First-principles data

YAG (yttrium aluminium garnet) (space group Ia-3d, cubic), chlorine on the oxygen site, chemical potentials referenced to the elemental phases by HSE06 hybrid DFT (remark: a lower state may be missing; not checked against measurements) => midgap formation energy 3.79 eV, preferred defect charge q with the electron chemical potential at mid-gap 1 e, defect formation energy at the valence band maximum (q = +1) 0.64 eV, defect formation energy at the valence band maximum (q = 0) 6.59 eV, defect formation energy at the valence band maximum (q = -1) 12.66 eV
ordered Hf<sub>0.5</sub>Zr<sub>0.5</sub>O<sub>2</sub> (space group P-1, triclinic), tungsten on the hafnium site, ordered alloy, chemical potentials referenced to the elemental phases by HSE06 hybrid DFT (remark: a hybrid suits this metal reservoir poorly; not checked against measurements) => midgap formation energy 5.24 eV, preferred defect charge q with the electron chemical potential at mid-gap 2 e, defect formation energy at the valence band maximum (q = +2) -0.21 eV, defect formation energy at the valence band maximum (q = +1) 2.69 eV, defect formation energy at the valence band maximum (q = 0) 6.20 eV, defect formation energy at the valence band maximum (q = -1) 11.35 eV
hexagonal moly disilicide, ruthenium interstitial defect, chemical potentials referenced to the elemental phases by HSE06 hybrid DFT (remark: an unsure finite-size correction; a lower state may be missing; a hybrid suits this metal reservoir poorly; not checked against measurements) => midgap formation energy 4.10 eV, preferred defect charge q with the electron chemical potential at mid-gap -2 e, defect formation energy at the valence band maximum (q = -2) 4.63 eV
ferroelectric lithium metatantalate (space group R3c, rhombohedral), tungsten interstitial defect, chemical potentials referenced to the elemental phases by HSE06 hybrid DFT (remark: a lower state may be missing; an unsure finite-size correction; the guest may have taken a host atom's site; a hybrid suits this metal reservoir poorly; not checked against measurements) => midgap formation energy -1.59 eV, preferred defect charge q with the electron chemical potential at mid-gap 6 e, defect formation energy at the valence band maximum (q = +6) -18.05 eV
ZB indium monophosphide, antimony on the indium site, chemical potentials referenced to the elemental phases by r²SCAN+rVV10 with HSE06 band edges (remark: not checked against measurements) => midgap formation energy 2.01 eV, preferred defect charge q with the electron chemical potential at mid-gap 2 e
cristobalite-like GeSe2 (space group I-42d), Mg on Ge's site, with the pure elements as reservoirs by rev-vdW-DF2 with HSE06 band edges (remark: not checked against measurements) => midgap formation energy -0.49 eV, preferred defect charge q with the electron chemical potential at mid-gap -2 e
zinc blende indium monoarsenide, germanium on the arsenic site, chemical potentials referenced to the elemental phases by r²SCAN+rVV10 with HSE06 band edges (remark: not checked against measurements) => midgap formation energy 1.55 eV, preferred defect charge q with the electron chemical potential at mid-gap -1 e
α-aluminum(III) oxide (space group R-3c, rhombohedral), zirconium on the aluminum site, chemical potentials referenced to the elemental phases by r²SCAN with HSE06 band edges (remark: not checked against measurements) => midgap formation energy 1.06 eV, preferred defect charge q with the electron chemical potential at mid-gap 1 e
2H-molybdenum(IV) selenide, boron interstitial defect, chemical potentials referenced to the elemental phases by r²SCAN+rVV10 with HSE06 band edges (remark: a lower state may be missing; not checked against measurements) => midgap formation energy 2.81 eV, preferred defect charge q with the electron chemical potential at mid-gap 0.00 e
Si<sub>2</sub>CN<sub>4</sub> (silicon carbodiimide nitride) (space group Aea2, orthorhombic), boron on the carbon site, chemical potentials referenced to the elemental phases by rev-vdW-DF2 with HSE06 band edges (remark: not checked against measurements) => midgap formation energy -0.70 eV, preferred defect charge q with the electron chemical potential at mid-gap -1 e
rutile titanium(IV) oxide, erbium on the titanium site, chemical potentials referenced to the elemental phases by r²SCAN with HSE06 band edges (remark: the guest's 4f shell is frozen; not checked against measurements) => midgap formation energy 0.85 eV, preferred defect charge q with the electron chemical potential at mid-gap -1 e
rhombohedral diantimony tritelluride (space group R-3m, rhombohedral), carbon interstitial defect, chemical potentials referenced to the elemental phases by HSE06 hybrid DFT (remark: an unsure finite-size correction; a lower state may be missing; not checked against measurements) => midgap formation energy 3.34 eV, preferred defect charge q with the electron chemical potential at mid-gap -2 e, defect formation energy at the valence band maximum (q = -2) 3.77 eV
2H-tungsten(IV) selenide, arsenic on the selenium site, chemical potentials referenced to the elemental phases by HSE06 hybrid DFT (remark: not checked against measurements) => midgap formation energy 1.06 eV, preferred defect charge q with the electron chemical potential at mid-gap -1 e, defect formation energy at the valence band maximum (q = 0) 1.66 eV, defect formation energy at the valence band maximum (q = -1) 1.81 eV
3C-carborundum (space group F-43m, cubic), gold on the silicon site, chemical potentials referenced to the elemental phases by HSE06 hybrid DFT (remark: not checked against measurements) => midgap formation energy 6.79 eV, preferred defect charge q with the electron chemical potential at mid-gap 0.00 e, defect formation energy at the valence band maximum (q = +2) 6.13 eV, defect formation energy at the valence band maximum (q = +1) 6.21 eV, defect formation energy at the valence band maximum (q = 0) 6.79 eV, defect formation energy at the valence band maximum (q = -1) 8.43 eV
zinc-blende GaP (space group F-43m), interstitial Co, with the pure elements as reservoirs by HSE06 hybrid DFT (remark: a lower state may be missing; a hybrid suits this metal reservoir poorly; not checked against measurements) => midgap formation energy 1.43 eV, preferred defect charge q with the electron chemical potential at mid-gap 1 e, defect formation energy at the valence band maximum (q = +1) 0.30 eV, defect formation energy at the valence band maximum (q = 0) 2.15 eV, defect formation energy at the valence band maximum (q = -1) 4.38 eV
1T-hafnium(IV) sulfide (space group P-3m1, trigonal), zirconium on the hafnium site, chemical potentials referenced to the elemental phases by HSE06 hybrid DFT (remark: a hybrid suits this metal reservoir poorly; not checked against measurements) => midgap formation energy 0.04 eV, preferred defect charge q with the electron chemical potential at mid-gap 0.00 e, defect formation energy at the valence band maximum (q = 0) 0.04 eV
macedonite (lead(II) titanate), arsenic interstitial defect, chemical potentials referenced to the elemental phases by rev-vdW-DF2 with HSE06 band edges (remark: a lower state may be missing; not checked against measurements) => midgap formation energy 3.14 eV, preferred defect charge q with the electron chemical potential at mid-gap 3 e
zinc-blende GaSb (space group F-43m), interstitial Zn, with the pure elements as reservoirs by r²SCAN+rVV10 with HSE06 band edges (remark: an unsure finite-size correction; a lower state may be missing; not checked against measurements) => midgap formation energy 1.97 eV, preferred defect charge q with the electron chemical potential at mid-gap 0.00 e
molybdenite (moly disulfide) (space group P6<sub>3</sub>/mmc, hexagonal), phosphorus on the molybdenum site, chemical potentials referenced to the elemental phases by rev-vdW-DF2 with HSE06 band edges (remark: not checked against measurements) => midgap formation energy 4.71 eV, preferred defect charge q with the electron chemical potential at mid-gap -1 e
cuprite (red copper oxide), tantalum on the copper site, chemical potentials referenced to the elemental phases by HSE06 hybrid DFT (remark: a hybrid suits this metal reservoir poorly; not checked against measurements) => midgap formation energy 1.30 eV, preferred defect charge q with the electron chemical potential at mid-gap 1 e, defect formation energy at the valence band maximum (q = +3) -0.21 eV, defect formation energy at the valence band maximum (q = +1) 0.29 eV, defect formation energy at the valence band maximum (q = 0) 1.49 eV, defect formation energy at the valence band maximum (q = -1) 2.92 eV
rutile SnO2 (space group P42/mnm), H on O's site, with the pure elements as reservoirs by rev-vdW-DF2 with HSE06 band edges (remark: not checked against measurements) => midgap formation energy 2.56 eV, preferred defect charge q with the electron chemical potential at mid-gap 1 e
ZrSiO4 (space group I41/amd), Ir on Zr's site, with the pure elements as reservoirs by rev-vdW-DF2 with HSE06 band edges (remark: not checked against measurements) => midgap formation energy 11.77 eV, preferred defect charge q with the electron chemical potential at mid-gap -1 e
rhombohedral aluminium trifluoride, sulfur on the fluorine site, chemical potentials referenced to the elemental phases by rev-vdW-DF2 with HSE06 band edges (remark: not checked against measurements) => midgap formation energy 6.85 eV, preferred defect charge q with the electron chemical potential at mid-gap 0.00 e
cubic yttrium sesquioxide (space group Ia-3, cubic), tantalum on the yttrium site, substitutional on Wyckoff site 24d with 6 oxygen atoms around it at a mean 2.28 Å, each species in equilibrium with its pure element by rev-vdW-DF2 with HSE06 band edges (remark: not checked against measurements) => midgap formation energy 1.36 eV, preferred defect charge q with the electron chemical potential at mid-gap 2 e
zinc-blende GaAs (space group F-43m), interstitial H, with the pure elements as reservoirs by rev-vdW-DF2 with HSE06 band edges (remark: not checked against measurements) => midgap formation energy 1.45 eV, preferred defect charge q with the electron chemical potential at mid-gap 1 e
diamond cubic elemental silicon (space group Fd-3m, cubic), iron interstitial defect, chemical potentials referenced to the elemental phases by HSE06 hybrid DFT (remark: a lower state may be missing; a hybrid suits this metal reservoir poorly; not checked against measurements) => midgap formation energy 1.46 eV, preferred defect charge q with the electron chemical potential at mid-gap 1 e, defect formation energy at the valence band maximum (q = +1) 0.89 eV, defect formation energy at the valence band maximum (q = 0) 1.59 eV
ZnInGaO<sub>4</sub> (IGZO) (space group R3m, rhombohedral), calcium on the indium site, chemical potentials referenced to the elemental phases by HSE06 hybrid DFT (remark: a lower state may be missing; not checked against measurements) => midgap formation energy -1.37 eV, preferred defect charge q with the electron chemical potential at mid-gap -1 e, defect formation energy at the valence band maximum (q = -1) 0.15 eV
ZrO<sub>2</sub> (zirconium(IV) oxide) (space group Pca2<sub>1</sub>, orthorhombic), carbon on the zirconium site, chemical potentials referenced to the elemental phases by r²SCAN with HSE06 band edges (remark: not checked against measurements) => midgap formation energy 9.10 eV, preferred defect charge q with the electron chemical potential at mid-gap 0.00 e
Si2ON2 (space group Cmc21), interstitial Ag, with the pure elements as reservoirs by HSE06 hybrid DFT (remark: a lower state may be missing; not checked against measurements) => midgap formation energy 2.60 eV, preferred defect charge q with the electron chemical potential at mid-gap 1 e, defect formation energy at the valence band maximum (q = +1) -0.70 eV, defect formation energy at the valence band maximum (q = -1) 9.27 eV
HfSiO<sub>4</sub> (hafnium(IV) silicate) (space group I4<sub>1</sub>/amd, tetragonal), titanium on the hafnium site, chemical potentials referenced to the elemental phases by rev-vdW-DF2 with HSE06 band edges (remark: not checked against measurements) => midgap formation energy 2.35 eV, preferred defect charge q with the electron chemical potential at mid-gap 0.00 e
rutile GeO2 (space group P42/mnm), interstitial Na, with the pure elements as reservoirs by HSE06 hybrid DFT (remark: a lower state may be missing; not checked against measurements) => midgap formation energy 1.51 eV, preferred defect charge q with the electron chemical potential at mid-gap 1 e, defect formation energy at the valence band maximum (q = +1) -0.40 eV
normal spinel magnesium aluminium oxide, germanium on the magnesium site, chemical potentials referenced to the elemental phases by HSE06 hybrid DFT (remark: not checked against measurements) => midgap formation energy 4.06 eV, preferred defect charge q with the electron chemical potential at mid-gap 2 e, defect formation energy at the valence band maximum (q = +2) -3.12 eV, defect formation energy at the valence band maximum (q = 0) 6.09 eV